Calculated properties

non-crystalline HfO$_{2}$ with an areal fluorine density of 6.7 atoms nm⁻², reaction [C2H6N]* + MoO2Cl2 → Cl* + [C2H6N]MoO2Cl at a full inhibitor layer of (dimethylamino)trimethylsilane (bound by SiMe3(NMe2) + F* → C2H6N* + SiC3H9F; 2.5 per nm²), less one molecule per cell,, 1.19 nm² cell, gas at 10 Pa by transition-state theory on optB88-vdW//r²SCAN+rVV10 (remark: not checked against measurements; one patch of a glass that a learned potential made; other bonds change too; the slab has a lower form; with estimated vibrations) → log10 of the net turnover frequency in s⁻¹ at 250 °C, neglecting competing reactions -10.7, log10 of the net turnover frequency in s⁻¹ at 400 °C, neglecting competing reactions -8.5, log10 of the net turnover frequency in s⁻¹ at 550 °C, neglecting competing reactions -7.1